Calculations on La4Mg7Ge6 (lanthanum magnesium germanide) [C2/m, No. 12] with PBEsol yield a shear modulus of 43 GPa and a Young's modulus of 105 GPa.

With r2SCAN, we obtain for Ta3NbRu2 [Cmmm] a shear modulus of 109 GPa and a Young's modulus of 284 GPa.

With r2SCAN, we obtain for Ba6ThO8 (barium thorium oxide) [Fm-3m, No. 225] a shear modulus of 37 GPa and a Young's modulus of 94 GPa.

Experiment gives CdTe (F-43m) a shear modulus of 14.2 GPa and a Young's modulus of 38 GPa (polycrystal, 298 K). Calculations on CdTe [P6422] with r²SCAN+rVV10 yield a shear modulus of 18 GPa and a Young's modulus of 49 GPa.

Calculations on As7C8SbTa16 [P-6m2, No. 187] with PBEsol yield a shear modulus of 131 GPa and a Young's modulus of 330 GPa.

Calculations on Cu31Ag9 intermetallic [P1, No. 1] with r2SCAN yield a shear modulus of 42 GPa and a Young's modulus of 115 GPa.

With r2SCAN, we obtain for SrMg2Ga2N4 (strontium magnesium gallium nitride) [Cm, No. 8] a shear modulus of 74 GPa and a Young's modulus of 187 GPa.

With r²SCAN+rVV10, we obtain for Cs2K5Au3 intermetallic [Cmc2_1, No. 36] a shear modulus of 4 GPa and a Young's modulus of 10 GPa.